Al at the Ir(111)/TaN(0001) coincidence interface with N-terminated WC-type TaN, one impurity atom per 1.02 nm², near-coincidence match of 16:13 surface cells, in-plane rotation 13.9°, misfit accommodated by straining TaN 2.7% and 2.7% by DFT (r2SCAN) (remark: not checked against measurements; an idealized interface, with no sites tried inside the TaN; the fracture surfaces are metastable) -> free-surface segregation energy from a substitutional site in bulk Ir (negative if bound) (solute on the TaN fracture surface) -0.24 eV
Mn at the coincidence interface of Ir(111) with bcc Ta(110), one solute atom per 0.77 nm², matched at 6:5 surface cells, rotated by 19.5°, Ta strained by 0.8% and -1.3% by DFT (r2SCAN) (remark: not checked against measurements; an idealized interface, with no sites tried inside the Ta; the conductor would break within itself first) -> free-surface segregation energy from a substitutional site in bulk Ir (negative if bound) (solute on the Ta fracture surface) 0.99 eV